Calculations on a (11-20)-oriented surface of ordered ZnS0.6Se0.4 (R3m) (3.9 Å film) with PET-OMat-S (machine-learned potential) yield a specific surface energy of 0.25 J/m^2.
Calculations on the (010) surface of PtNiSn2 (Pnnm) (14.2 Å film) with SevenNet-l3i5 (machine-learned potential) yield a specific surface energy of 0.74 J/m^2.
With PET-MAD-S 1.6 (machine-learned potential), we obtain for the (11-20) surface of NaYF4 (R-3m) (3.9 Å film) a specific surface energy of 0.51 J/m^2.
Calculations on a (100)-oriented surface of ordered MoSi0.5Ge0.5 (P21) (9.9 Å film) with PBEsol (remark: doubtful: it includes the strain energy of another functional's geometry) yield a specific surface energy of 2.02 J/m^2.
Calculations on the (10-10) surface of RhCo (P63/mmc) (6.9 Å film) with MACE-MPA-0 (machine-learned potential) yield a specific surface energy of 1.88 J/m^2.
With LDA, we obtain for the (10-10) surface of MgZnSe2 (P63mc) (7.2 Å film) a specific surface energy of 0.57 J/m^2.
With SevenNet-0+D3(BJ) (machine-learned potential), we obtain for a (11-20)-oriented surface of CdInAlO4 (R3m) (6.7 Å film) a specific surface energy of 0.98 J/m^2.
Calculations on a (100)-oriented surface of Ti2NiSn (Ama2) (6.8 Å film) with PBEsol (remark: doubtful: it includes the strain energy of another functional's geometry) yield a specific surface energy of 1.51 J/m^2.
With PBEsol, we obtain for a (110)-oriented surface of B1 BaTe (9.8 Å film) a specific surface energy of 0.54 J/m^2.
Calculations on the (100) surface of IrO2 (P42/mnm) (9.1 Å film) with r²SCAN+rVV10 yield a specific surface energy of 2.68 J/m^2.
Calculations on a (11-20)-oriented surface of ordered MgS0.75Te0.25 (P3m1) (4.2 Å film) with rSCAN (remark: doubtful: it includes the strain energy of another functional's geometry) yield a specific surface energy of 0.39 J/m^2.
With LDA, we obtain for a (10-10)-oriented surface of hexagonal FeGe (14.3 Å film) (remark: doubtful: it includes the strain energy of another functional's geometry) a specific surface energy of 2.02 J/m^2.
With revPBE, we obtain for the (11-20) surface of Cr2CO (P-6m2) (8.2 Å film) (remark: doubtful: it includes the strain energy of another functional's geometry) a specific surface energy of 1.69 J/m^2.
Calculations on a (10-10)-oriented surface of LuAl3 (P63/mmc) (10.5 Å film) with r²SCAN+D4 (remark: doubtful: it includes the strain energy of another functional's geometry) yield a specific surface energy of 1.37 J/m^2.
Calculations on a (010)-oriented surface of RuWO5 (Amm2) (5.9 Å film) with CHGNet 0.3.0 (machine-learned potential) yield a specific surface energy of 0.52 J/m^2.
With PBE, we obtain for a (11-20)-oriented surface of Cu5Zn2 (R-3m) (6.6 Å film) a specific surface energy of 1.35 J/m^2.